## InP, vacancy-assisted diffusion of substitutional N on P sites, path: the lowest for long-range travel, charge -1
HSE06 results
Em: 2.04 eV

## surface reaction HCHO_ads → HCO_ads + H_ads on Mo(110) with 2.9 × 10¹⁴ cm⁻² of preadsorbed (CH₃)₃CN, in-plane cell area 1.75 nm²
harmonic transition-state theory on r2SCAN+rVV10//rev-vdW-DF2 results
remark: the same calculation in rev-vdW-DF2 missed its lab check on clean surfaces' barriers
log10 k_fwd (s⁻¹) at 200 °C: 10.4
log10 k_fwd (s⁻¹) at 300 °C: 10.9
log10 k_fwd (s⁻¹) at 400 °C: 11.3
log10 of the reverse reaction rate per site in s⁻¹ at unit coverages and 300 °C: 6.2